DFT results

Task: estimate the r²SCAN+rVV10 result for HgCd3Cl8 [R-3m, #166].
Answer: distance to the next valence band 0.00 eV